Calculated properties

Si1 Ti3 (Pm-3n), in the unit cell of V3Si by HISS → density of states within about 0.2 eV of the Fermi level 0.839 states/eV per atom
Hf1 In3 Y2 (P4/mmm) by HSE06 → volume 24.4 Å³ per atom
Ag1 As1 Ca4 (P2/m) by HSE06+D3(BJ) → lowest optical phonon at the zone centre (negative if imaginary) 41.99 cm⁻¹
Ca1 Fe1 O1 S1 (P21), -2.4% (100) biaxial strain by HISS → largest spin moment on one atom 3.342 μB, energy relative to the unstrained cell 9.585 meV/atom, mean in-plane stress, positive in tension -3.623 GPa
Al2 As1 B1 P2 (I-4m2), -2.4% (001) biaxial strain by PET-OMat-S (machine-learned potential) → energy relative to the unstrained cell 10.62 meV/atom, mean in-plane stress, positive in tension -3.990 GPa
Ga4PAsSb2 (Pmm2), -0.75% uniaxial strain along [010] by HSE06 → lattice constant a 4.142 Å, lattice constant b 8.222 Å, lattice constant c 5.876 Å, density 5.214 g/cm³, mean distance to the nearest neighbour 2.482 Å, shortest distance from As to its first shell of neighbours 2.492 Å
Ge1 S2 (I-42d), at a pressure of 6 GPa by PBEsol (remark: doubtful: two programs disagree under PBEsol) → mean lattice thermal conductivity at 300 K 4.812 W/(m K), lattice thermal conductivity along the c axis at 300 K 6.444 W/(m K), mean lattice thermal conductivity at 300 K with a single isotope of each element 4.987 W/(m K)
Ag2 S3 Si1 (Cc), -3% uniaxial strain parallel to [010] by r2SCAN → volume 21.1 Å³ per atom